| Formula | Space group | Case | Method | Remark | Result |
|---|---|---|---|---|---|
| amorphous Si3N4 with 4.3 NH2 and 4.3 NH per nm² | - | HfCl4 adsorbed on a full inhibitor layer of methanesulfonic acid (bound by MeSO3H + NH2* → CH3SO3* + NH3; 3.4 per nm²), less one molecule per cell,, 1.16 nm² cell | rev-vdW-DF2//r2SCAN+rVV10 | not checked against measurements; a better pose may have been missed; one patch of a glass that a learned potential made; the slab has a lower form | molecular adsorption energy (negative if bound) -1.01 eV |
| gaseous Co(hfac)2 | - | hfac: hexafluoroacetylacetonato | ωB97M-V//PBE0-D3(BJ) | - | energy of the doublet relative to the quartet 41.3 kJ/mol |
| alpha-quartz SiO2 | P3221 | complex formed by Ga on the Si site and C on the Si site, charge 0, spin 1/2, about C1 symmetry, nucleus: Si with 4 O at 1.60 to 1.66 Å, 1.66 Å from the atom with the most spin | hybrid DFT (HSE06) | the isotropic part lacks core polarization | principal ²⁹Si hyperfine value (smallest in size) 38.1 MHz; principal ²⁹Si hyperfine value (middle in size) 40.5 MHz; principal ²⁹Si hyperfine value (largest in size) 41.3 MHz |
| gas-phase dissociative ionization e⁻ + ZrCl(NMe2)2 → ZrCl(NMe2)⁺ + NMe2 + 2 e⁻ | - | - | PBE0-D3(BJ)//ωB97X-D3(BJ) | not checked against measurements | thermochemical threshold energy at 0 K 10.09 eV |
| amorphous TiO2 surface with an OH density of 4.1 nm⁻² | - | aniline adsorbed, lateral cell area 1.46 nm², under 10 Pa of gas | transition-state theory on HSE06-D3(BJ)//r2SCAN+rVV10 | not checked against measurements; one patch of a glass that a learned potential made | log10 of the equilibrium fractional coverage by the intact molecule, ignoring reactions (250 °C) -0.9 |
| amorphous InGaZnO4 of low density (5.53 g/cm³) | - | Zn atom (neighbours O at 2.04, 2.12, 2.24 and 2.25 Å; H at 1.64 Å; nearest metal Ga at 2.92 Å; 1.64 Å from the defect) at interstitial H (charge -1; as H on metal; nearest metals Zn at 1.6 Å, Ga at 2.0 Å, Zn at 3.0 Å, Zn at 3.1 Å and In at 3.2 Å) | DFT (r2SCAN) | not checked against measurements; a learned potential made the glass; usually not the lowest form at this charge; without the cell's charged background, about 0.2 eV higher per unit of positive charge; with the core hole its sign may differ | initial-state Zn 1s binding-energy shift (relative to its element's mean in the defect-free film) 0.33 eV; initial-state Zn 1s binding-energy shift (relative to the same atom without the defect) -0.07 eV |
| gaseous SiH2(SiMe3) | - | name: dihydrido(trimethylsilyl)silicon | ωB97X-D3(BJ) | - | Si-H distance (center to ligand) 1.493 Å; Si-Si distance 2.326 Å; H-Si-H angle (at the central atom) 108 degrees; H-Si-Si angle (at the central atom) 115 degrees |
| amorphous Al2O3 with 7.2 OH per nm² | - | reaction Mo(CO)6 → Mo(CO)5* + CO at a full inhibitor layer of 1,2,4-triazole (bound by triazole + OH* → C2H2N3* + H2O; 2.7 per nm²), 1.11 nm² cell, gas at 10 Pa | transition-state theory on optB88-vdW//r2SCAN+rVV10 | not checked against measurements; one patch of a glass that a learned potential made; the slab has a lower form; with estimated vibrations | log10 of the net rate per site in s⁻¹, ignoring competing reactions (150 °C) -7.4; log10 of the net rate per site in s⁻¹, ignoring competing reactions (250 °C) -6.1; log10 of the net rate per site in s⁻¹, ignoring competing reactions (350 °C) -5.2 |